{"formula": "cobalt", "sg": "P63/mmc", "case": "freestanding nanowire (growth direction [0001], diameter 1.34 nm), periodic cell containing 54 atoms", "xc": "RPBE on rescaled PBEsol geometries", "remark": "this method missed its lab check on elements' work functions", "work function [eV]": 4.28}
{"formula": "titanium", "sg": "P63/mmc", "case": "freestanding 3.94-nm-thick (0001)-oriented thin film, thickness of 17 atomic planes", "xc": "PBEsol on rescaled r2SCAN geometries", "remark": "this method missed its lab check on elements' work functions", "work function [eV]": 4.52}
{"formula": "OsSi", "sg": "Pm-3m", "case": "free-standing 3.95 nm thick (110) film, 19 atomic layers", "xc": "PBEsol on rescaled r2SCAN geometries", "remark": "this method missed its lab check on elements' work functions", "work function [eV]": 5.14}
{"formula": "clean Ru(10-10) surface after uptake of 6.5 F atoms/nm²", "case": "0.92 nm² slab cell", "xc": "r2SCAN+rVV10", "remark": "its electronic state is in doubt; r2SCAN+rVV10's magnetism here may be an artefact; this method missed its lab check on level shifts", "work function [eV]": 6.46, "work function change relative to the unmodified surface [eV]": 1.60}
{"formula": "(010)-oriented NiSi (Pnma axes, b shortest) with 0.9 sulfur atoms per square nanometer adsorbed on its previously bare surface", "case": "1.13 nm² slab cell", "xc": "rev-vdW-DF2//r2SCAN+rVV10", "remark": "a rebuilt layer, which a real surface needn't reach; the starting surface has a lower form", "work function [eV]": 5.02, "work function change relative to the unmodified surface [eV]": 0.15}
{"formula": "clean Au(111) surface after uptake of 10.3 Cl atoms/nm²", "case": "0.87 nm² slab cell", "xc": "rev-vdW-DF2//r2SCAN+rVV10", "remark": "a rebuilt layer, which a real surface needn't reach; r2SCAN+rVV10 missed its lab check on level shifts", "work function [eV]": 7.13, "work function change relative to the unmodified surface [eV]": 1.68}
{"formula": "zirconium disilicide", "sg": "Cmcm", "case": "freestanding nanowire (growth direction [001], diameter 0.59 nm), 6-atom Zr2Si4 repeat unit", "xc": "DFT (r2SCAN)", "remark": "this method missed its lab check on elements' work functions; magnetic here, unlike the bulk, perhaps spuriously", "work function [eV]": 4.23}
{"formula": "tungsten (110) surface with a half-monolayer (2×1) oxygen overlayer in threefold hollow sites, after adsorption of 14.2 fluorine atoms per square nanometer", "case": "1.13 nm² slab cell", "xc": "r2SCAN+rVV10", "remark": "a rebuilt layer, which a real surface needn't reach; this method missed its lab check on level shifts", "work function [eV]": 6.33, "work function change relative to the unmodified surface [eV]": 1.20}
{"formula": "tantalum nitride", "sg": "Fm-3m", "case": "freestanding nanowire (growth direction [100], diameter 0.99 nm), 32-atom Ta16N16 repeat unit", "xc": "RPBE on rescaled r2SCAN geometries", "remark": "this method missed its lab check on elements' work functions", "work function [eV]": 3.16}
{"formula": "NH/η2-CuAl(001) (Al/Cu-terminated, b < c < a setting)", "case": "slab cell with a surface area of 1.23 nm²", "xc": "rev-vdW-DF2", "remark": "the surface itself rearranges; may be far too high, as forms that rebuild the surface were set aside", "φ (coverage 10.6 nm⁻²) [eV]": 3.07, "layer-averaged Bader charge of the adsorbates at a surface density of 10.6 nm⁻² [e]": -1.50}
{"formula": "clean Mo(100) surface after uptake of 2.5 H atoms/nm²", "case": "0.79 nm² slab cell", "xc": "r2SCAN+rVV10", "remark": "r2SCAN+rVV10's magnetism here may be an artefact; this method missed its lab check on level shifts", "work function [eV]": 4.42, "work function change relative to the unmodified surface [eV]": 0.27}
{"formula": "ditantalum silicide", "sg": "I4/mcm", "case": "freestanding 0.72-nm-thick (100)-oriented thin film, 7-layer slab, Si-terminated on both sides", "xc": "RPBE on rescaled r2SCAN geometries", "remark": "this method missed its lab check on elements' work functions", "work function [eV]": 4.51}
{"formula": "tantalum arsenide", "sg": "I41md", "case": "freestanding 1.17-nm-thick (001)-oriented thin film, asymmetric slab of 8 atomic layers, ordered F adlayer (8.4 atoms/nm²) on the Ta-terminated top surface", "xc": "RPBE on rescaled r2SCAN geometries", "remark": "this method missed its lab check on elements' work functions", "average work function of the top and bottom surfaces [eV]": 5.50}
{"formula": "clean Ag(111) surface after uptake of 13.9 S atoms/nm²", "case": "0.86 nm² slab cell", "xc": "r2SCAN+rVV10", "remark": "a rebuilt layer, which a real surface needn't reach; this method missed its lab check on level shifts", "work function [eV]": 5.38, "work function change relative to the unmodified surface [eV]": 0.87}
{"formula": "cyclopentadienylrhodium (RhCp) adlayer on Rh(100)", "case": "slab cell with a surface area of 1.16 nm²", "xc": "rev-vdW-DF2", "remark": "at best metastable in rev-vdW-DF2", "φ (coverage 5.2 nm⁻²) [eV]": 3.92, "layer-averaged Bader charge of the adsorbates at a surface density of 5.2 nm⁻² [e]": -0.03}
{"formula": "Al1 Os1", "sg": "Pm-3m", "case": "freestanding 0.64-nm-thick (110)-oriented thin film, thickness of 3 atomic planes", "xc": "RPBE on rescaled r2SCAN geometries", "remark": "this method missed its lab check on elements' work functions", "work function [eV]": 4.71}
{"formula": "Al3 Cu2", "sg": "P-3m1", "case": "freestanding nanowire (growth direction [10-10], diameter 0.48 nm), 9-atom Al5Cu4 repeat unit", "xc": "RPBE on rescaled r2SCAN geometries", "remark": "this method missed its lab check on elements' work functions; partly reconstructed from the ideal cut", "work function [eV]": 4.03}
{"formula": "initially bare Ir(111), after adsorbing 15.7 O per nm²", "case": "0.76 nm² cell", "xc": "r2SCAN+rVV10", "remark": "a rebuilt layer, which a real surface needn't reach; this method missed its lab check on level shifts", "work function [eV]": 6.74, "work function change relative to the unmodified surface [eV]": 1.09}
{"formula": "an adlayer of atomic C on Al-terminated Ni2Al3(10-11)", "case": "1.21 nm² cell", "xc": "rev-vdW-DF2", "φ (coverage 0.8 nm⁻²) [eV]": 4.01, "layer-averaged Bader charge of the adsorbates at a surface density of 0.8 nm⁻² [e]": -2.85, "φ (coverage 4.1 nm⁻²) [eV]": 4.93, "layer-averaged Bader charge of the adsorbates at a surface density of 4.1 nm⁻² [e]": -2.79}
{"formula": "purple plague", "sg": "Fm-3m", "case": "freestanding 0.21-nm-thick (110)-oriented thin film, thickness of 1 atomic plane", "xc": "PBEsol on rescaled r2SCAN geometries", "remark": "this method missed its lab check on elements' work functions", "work function [eV]": 4.33}
{"formula": "Al1 Sc1", "sg": "Pm-3m", "case": "freestanding 1.91-nm-thick (110)-oriented thin film, thickness of 8 atomic planes", "xc": "PBEsol on rescaled r2SCAN geometries", "remark": "this method missed its lab check on elements' work functions", "work function [eV]": 3.66}
{"formula": "TiSi2(C54)(001), rearranged from the bare surface, at 0.6 adsorbed Br per nm²", "case": "1.57 nm² slab cell", "xc": "r2SCAN+rVV10", "remark": "a rebuilt layer, which a real surface needn't reach", "work function [eV]": 4.59, "work function change relative to the unmodified surface [eV]": 0.09}
{"formula": "TaC", "sg": "Fm-3m", "case": "free-standing 1.34 nm thick (100) film, 6 atomic layers", "xc": "DFT (r2SCAN)", "remark": "this method missed its lab check on elements' work functions", "work function [eV]": 3.57}
{"formula": "TaP", "sg": "I41md", "case": "free-standing 0.57 nm thick (001) film, 4 atomic layers, unlike faces with the top one Ta-terminated, with 9 Cl atoms/nm² adsorbed in an ordered layer on the top face", "xc": "DFT (r2SCAN)", "remark": "this method missed its lab check on elements' work functions", "average work function of the top and bottom surfaces [eV]": 5.29}
{"formula": "Al3Ir", "sg": "P63/mmc", "case": "free-standing 0.45 nm diameter [0001] nanowire, 8 atoms per repeat, as Al6Ir2", "xc": "RPBE on rescaled r2SCAN geometries", "remark": "this method missed its lab check on elements' work functions; partly reconstructed from the ideal cut; run without spin, though it may be magnetic", "work function [eV]": 4.04}
{"formula": "clean Pd(100) surface after uptake of 0.8 Cl atoms/nm²", "case": "1.21 nm² slab cell", "xc": "rev-vdW-DF2//r2SCAN+rVV10", "remark": "its electronic state is in doubt; r2SCAN+rVV10 missed its lab check on level shifts; r2SCAN+rVV10's magnetism here may be an artefact", "work function [eV]": 5.41, "work function change relative to the unmodified surface [eV]": 0.02}
{"formula": "clean Nb(110) surface after uptake of 13.0 F atoms/nm²", "case": "0.92 nm² slab cell", "xc": "RPBE//r2SCAN+rVV10", "remark": "r2SCAN+rVV10 missed its lab check on level shifts", "work function [eV]": 4.74, "work function change relative to the unmodified surface [eV]": 0.36}
{"formula": "palladium silicide", "sg": "P-62m", "case": "freestanding nanowire (growth direction [2-1-10], diameter 0.96 nm), 33-atom Pd22Si11 repeat unit", "xc": "RPBE on rescaled r2SCAN geometries", "remark": "this method missed its lab check on elements' work functions; partly reconstructed from the ideal cut", "work function [eV]": 4.46}
{"formula": "ditantalum nitride", "sg": "P-3m1", "case": "freestanding nanowire (growth direction [0001], diameter 1.02 nm), 30-atom Ta20N10 repeat unit", "xc": "PBEsol on rescaled r2SCAN geometries", "remark": "this method missed its lab check on elements' work functions", "work function [eV]": 3.93}
{"formula": "Al3 Os2", "sg": "I4/mmm", "case": "freestanding nanowire (growth direction [100], diameter 1.34 nm), 32-atom Al19Os13 repeat unit", "xc": "RPBE on rescaled r2SCAN geometries", "remark": "this method missed its lab check on elements' work functions", "work function [eV]": 4.23}
{"formula": "diplatinum silicide", "sg": "I4/mmm", "case": "freestanding nanowire (growth direction [100], diameter 0.63 nm), 8-atom Pt5Si3 repeat unit", "xc": "RPBE on rescaled r2SCAN geometries", "remark": "this method missed its lab check on elements' work functions; partly reconstructed from the ideal cut; counted from a Fermi level inside its gap", "work function [eV]": 4.98}
{"formula": "platinum dialuminide", "sg": "Fm-3m", "case": "freestanding 1.88-nm-thick (110)-oriented thin film, thickness of 9 atomic planes", "xc": "DFT (r2SCAN)", "remark": "this method missed its lab check on elements' work functions", "work function [eV]": 4.58}